* ordered W0.5Mo0.5Te2 (Pmma, #51), sheet, number of layers: 1: HSE06@PBE electron affinity (EA) 3.26 eV
* O4SnZr (I41/a, #88): DFT (PBE) (remark: doubtful) V/N 11.7 Å^3/atom
* AsGaInN (P3m1, #156): DFT (PBE) frequency of the lowest Γ-point optical mode (negative values denote imaginary frequencies) 48.51 1/cm
* Mg8O7N (I4/mmm), far pair: SevenNet-l3i5 (machine-learned potential) pair interaction energy (negative = attractive) 0.409 eV